Simulation summary

CuBr(100) (F-43m) deposited on ZnCr2O4(100) (Fd-3m)
functional: r2SCAN+rVV10
shortest distance across: 1.90 Å
interface dipole: -0.54 eV

Fe on ZnTe(110)
functional: r2SCAN with HSE06 band edges
remark: this method failed a lab check: a barrier's change between two contacts on one III–V crystal; this method failed a lab check: a barrier's change between two nitrides or other such compounds on Si or Ge
electron barrier: 0.81 eV
hole barrier: 1.15 eV

IrSi(010) (Pnma) deposited on ZrSe3(001) (P21/m)
functional: r2SCAN+rVV10
remark: this method failed a lab check: work of separation
work of separation: 1.22 J/m²

InN(10-10) (P63mc) on top of TiO2(112) (I41/amd)
functional: r2SCAN+rVV10 with HSE06 band edges
valence offset (film less substrate): 2.12 eV
conduction offset (film less substrate): -0.79 eV

AuSn on AlN(0001)
functional: r2SCAN
interface energy: 1.74 J/m²

In0.25Ga0.75P0.9375Sb0.0625–Ge heterointerface, pseudomorphic on GaAs(110)
functional: HSE06 with spin–orbit coupling
hole barrier from the first layer into the second: -0.784 eV
theoretical first layer's gap: 1.744 eV
theoretical second layer's gap: 0.711 eV

film of largely disordered IrSr on Al2O3, with 7 O/nm² at the interface
functional: r2SCAN
remark: a learned potential made the glass; this method failed its lab check
effective work function: 3.547 eV

film of Ru3Pt on HfO2
functional: r2SCAN with HSE06 band edges
remark: a learned potential made the glass; doubtful
hole barrier: 3.297 eV

CaSnO3–KNbO3 heterointerface, pseudomorphic on KTaO3(001)
functional: a dielectric-dependent hybrid with spin–orbit coupling
remark: this method failed a lab check: barrier for electrons
electron barrier from the first layer into the second: -1.107 eV

TaB2(10-12) (P6/mmm) deposited on MnO(100) (Fm-3m)
functional: r2SCAN+rVV10
remark: this method failed a lab check: work of separation
work of separation: 2.60 J/m²

ZnS(110) (F-43m) on top of CuGaSe2(110) (I-42d)
functional: HSE06
remark: this method missed its lab check
conduction offset (film less substrate): 0.72 eV

TaNi2 contact on AlN(10-10)
functional: r2SCAN
interface energy: 2.66 J/m²